First-principles data

Within ωB97X-D3(BJ), gaseous HfCl2(OtBu) (name: (tert-butoxo)dichlorohafnium) is found to have a Hf–Cl distance (center to ligand) of 2.354 Å, a d(Hf–O) of 1.883 Å, an angle subtended at Hf by two Cl atoms of 124 deg and a Cl–Hf–O angle of 118 deg.